Calculated properties

Formula	Space group	Method	E$_{mix}$ (ref. MgCu$_{2}$O$_{3}$ and CdCu$_{2}$O$_{3}$, both Pmmn) [meV per atom]
ordered Mg$_{0.5}$Cd$_{0.5}$Cu$_{2}$O$_{3}$	Pmm2, no. 25	HSE03	8.886